| compound | symmetry | case | theory | remark | work function Φ [eV] |
|---|---|---|---|---|---|
| (10-11) In₄CuPd₂ surface | R-3m, no. 166 | d_slab = 7.3 Å | r2SCAN+SOC | - | 4.1 |
| TiPt | - | (110) film, about 8 Å thick, with Ni for the outermost Pt | HISS | - | 4.0 |
| (11-20) CuNi₂Ru surface | P-6m2, no. 187 | d_slab = 7.7 Å | r²SCAN | - | 4.6 |
| (100) Ga₂MoTa₂ surface | P4/mbm, no. 127 | d_slab = 6.7 Å | r²SCAN | - | 4.5 |
| (100) Ga₂Rh₂Sr surface | P4/nmm, no. 129 | d_slab = 4.3 Å | r²SCAN | - | 3.2 |
| YSc2Sb3 | I4/mmm | (100) surface, 8.4 Å film | r2SCAN+SOC | - | 4.1 |
| (100) HfSc₅N₄ surface | C2/m, no. 12 | d_slab = 20.2 Å | SG4 | - | 2.6 |
| TaZr₃Se₈ | R-3m, no. 166 | atomically thin sheet, 1-layer slab | mBEEF | - | 5.3 |
| Mo₂NbSSe₅ | Cm, no. 8 | atomically thin sheet, 2 monolayers | rVV10 | doubtful | 5.6 |
| PuOF (plutonium(III) oxyfluoride) | P4/nmm, no. 129 | (100) surface, d_slab = 9.8 Å | GGA-PBEsol | doubtful | 2.4 |
| InAg₂ | - | (101)-cut slab, approx. thickness: 8 Å, orientation: {610} (parent cubic basis) | GGA-PBEsol | - | 4.3 |
| (100) AgRhMg₆ surface | I4/mmm, no. 139 | d_slab = 9.1 Å | r2SCAN+SOC | - | 3.9 |
| Au₂MnMg | - | (110)-cut slab, with a thickness of about 9 Å | N12 | - | 3.9 |
| (110) AlCuAgTi surface | P4mm, no. 99 | d_slab = 4.0 Å | TM | - | 4.3 |
| (001) Ag₂PO₄ surface | Fddd, no. 70 | d_slab = 11.8 Å | HSEsol | - | 8.1 |
| CuAu₂ | - | (001)-cut slab, about 11 Å thick, with palladium in place of the outermost gold | HSE | doubtful | 5.0 |
| CuAg₅ | - | (010)-cut slab, approximately 8 Å in thickness, {11-20}-oriented in the parent hexagonal frame, cadmium in place of the outermost silver | HSE | - | 3.9 |
| (0001) Co₂Rh₇ surface | P-31m, no. 162 | d_slab = 12.8 Å | r²SCAN | not the ground state | 5.0 |
| Ti3Al | P63/mmc | (10-11) surface, 16.8 Å film | r2SCAN+D3(BJ)-ATM | - | 4.0 |
| NbNi2Te2Se | P21/m | sheet, 1 layer | r2SCAN+D3(BJ) | - | 4.8 |
| (101) Co₅GeSi₄ surface | P4/m, no. 83 | d_slab = 9.7 Å | HSE | - | 4.7 |
| (110) AlNbC surface | P4/nmm, no. 129 | d_slab = 11.1 Å | BLYP | - | 3.5 |
| Bi2InSbTe6 | - | (010) film, about 10 Å thick (on the ordered crystal's own axes), with Sc for the outermost Sb | DFT-LDA | - | 4.2 |
| (101) PtTe surface | P4₂/mmc, no. 131 | d_slab = 13.6 Å | DFT-LDA | - | 5.1 |